K3TaNb2O9 in Amm2, neutral Nb vacancy, 30-atom cell, from the pure elements by GGA-PBEsol -> formation energy 14.3 eV
Hf₂GeSiO₈ in I4̄, neutral germanium antisite on the hafnium site (GeHf) (site 1 of 2), 24-atom simulation cell, with respect to the elemental phases by GGA-PBE (remark: doubtful: it includes the strain energy of another functional's geometry) -> formation energy 7.6 eV
Sn₂Si₃C₂Ge₃ in P1, neutral vacant carbon site (VC) (next to 1 Si), 30-atom simulation cell, with respect to the elemental phases by GGA-PBE -> formation energy -0.7 eV
rock-salt PbSe in Fm-3m, neutral Pb vacancy, 32-atom cell, Se-rich by SevenNet-l3i5 (machine-learned potential) -> formation energy 0.4 eV
GeBiSbSe4 in R3m, neutral Bi vacancy, 28-atom cell, from the pure elements by DFT-LDA -> formation energy 1.8 eV
cassiterite (SnO₂), neutral lithium interstitial (Liᵢ), in the tin-rich limit, using a cell of 24 atoms by GGA-PBEsol -> formation energy -0.9 eV
Al₄Ni₃Pt in P4/mmm, neutral aluminum antisite on the platinum site (AlPt), 32-atom simulation cell, with respect to the elemental phases by r2SCAN meta-GGA -> formation energy 1.7 eV
Al₄NiRhRu₂ in R3̄m, neutral rhodium antisite on the ruthenium site (RhRu), 32-atom simulation cell, with respect to the elemental phases by GGA-PBE -> formation energy -0.7 eV
ZnGaInO₄ in Imma, neutral vacant oxygen site (VO) (next to 2 Ga, 1 In and 1 Zn), 28-atom simulation cell, with respect to the elemental phases by SevenNet-0 (machine-learned potential) -> formation energy 4.3 eV
SnSeS in Imma, neutral vacant sulfur site (VS), 24-atom simulation cell, with respect to the elemental phases by MACE-MPA-0 (machine-learned potential) (remark: doubtful) -> formation energy 1.1 eV
GaInNAs in R3m, neutral indium antisite on the gallium site (InGa), 28-atom simulation cell, with respect to the elemental phases by PET-MAD-S 1.6 (machine-learned potential) -> formation energy -0.5 eV
C in I4₁/amd, neutral carbon vacancy (VC), (001) biaxial strain ε = -1%, 32-atom cell, relative to the pure elements by r2SCAN meta-GGA (remark: doubtful: it includes the strain energy of another functional's geometry) -> formation energy 6.5 eV [expt.: C (graphite, P63/mmc): vacancy formation energy 7 eV (for C)]